First-principles data

Task: estimate the LAK on r2SCAN geometries result for a Ga atom (bonded to 4 O; 2.45 Å from the defect) at interstitial H (charge -1; as a hydroxyl; nearest metals Ga at 2.4 Å, Ga at 2.5 Å, Zn at 2.5 Å, Ga at 2.8 Å and In at 2.8 Å) in amorphous phase of InGaZnO$_{4}$ (3 K/ps quench) (remark: such values missed their lab check; a learned potential made the glass; the structure isn't a minimum in HSE06; metals trap two of the electrons, and in HSE06 such forms are almost never as stable as charge +1; includes a lasting rearrangement of the glass; the sign means little, as η is near 1).
Answer: C_Q(⁷¹Ga) 25.1 MHz